Simulation summary

formula, case, method, remark, BE(Zr 3d5/2) relative to E_vac of the surface prior to adsorption (single-line experimental calibration) [eV]
hydroxylated (-111) face of monoclinic-phase ZrO₂ bearing 4.5 bridging OH groups per square nanometer, "surface Zr atom (bonded to 6 O, and to O of the adsorbate; 1.6 Å below the adsorbate-free surface's top heavy atom) beside intact adsorbed MeCHO, coverage 0.75 per nm²", HSE06 ΔSCF on r2SCAN+rVV10 geometries, "its lab check passed, but had no case like this; its calibration, in a metal, may not carry over; a bond of the surface opens; less sure for a transition metal in a compound", 186.08